| Crystal | Space group | Method | Electron Frohlich coupling | Electron polaron binding [meV] | Electron polaron mass [m_e] | Hole Frohlich coupling | Hole polaron binding [meV] | Hole polaron mass [m_e] |
|---|---|---|---|---|---|---|---|---|
| PZT 20/80 | Cmm2, No. 35 | r2SCAN meta-GGA | 2.80 | 173 | 2.5 | 1.79 | 110 | 0.80 |